Computed values

With optB88-vdW on rev-vdW-DF2 geometries, we obtain for an ordered monolayer of the phosphonic acid C12H27O3P (R-PO(OH)2 → RPO3H* + ½ H2, R = dodecyl) on pristine Ag(111) (remark: this kind of calculation missed its lab check) a packing density with the lowest energy per molecule (out of 3.47, 3.97 and 4.63) of 3.97 molecules/nm².
With PBE0-D3(BJ)//ωB97X-D3(BJ), we obtain for the gas-phase dissociative electron attachment e⁻ + GaMe(NMe2)2 → Ga(NMe2)2⁻ + CH3 (remark: not checked against measurements) a thermochemical threshold energy at 0 K of 1.62 eV.
With DFT-r2SCAN, we obtain for a Zn atom (bonded to 4 O; 3.89 Å from the defect) (the lower in shift of 2 such) at an O vacancy holding one H (charge -1; as H on metal; the missing O was bonded to 1 In and 3 Zn; nearest metals Ga at 1.5 Å, In at 1.8 Å, Zn at 2.5 Å, Zn at 2.6 Å and Zn at 3.3 Å) in amorphous In-Ga-Zn-O (In:Ga:Zn = 1:1:4) (remark: not checked against measurements; a learned potential made the glass; metals trap two of the electrons, and in HSE06 such forms are almost never as stable as charge +1; without the cell's charged background, about 0.2 eV higher per unit of positive charge; with the core hole its sign may differ) an initial-state Zn 1s binding-energy shift (relative to its element's mean in the defect-free film) of -0.07 eV and an initial-state Zn 1s binding-energy shift (relative to the same atom without the defect) of 0.01 eV.
With HSE06 + transition-state theory with r2SCAN prefactors, we obtain for interstitial H in a non-crystalline In-Ga-Zn mixed oxide (In:Ga:Zn = 1:2:1 by moles of metal) (mean over sites) (remark: a learned potential made the glass; not checked against measurements; only 14 of 32 sites gave a value; in r2SCAN it would probably ionise first at some sites; a larger cell would probably lower r2SCAN's barrier at some sites) a log10 of the lowest-barrier hop's rate per second (charge -1, from H on metal to a hydroxyl, at 100 °C) of -1.8, a log10 of the lowest-barrier hop's rate per second (charge -1, from H on metal to a hydroxyl, at 250 °C) of 2.5 and a log10 of the lowest-barrier hop's rate per second (charge -1, from H on metal to a hydroxyl, at 400 °C) of 4.9.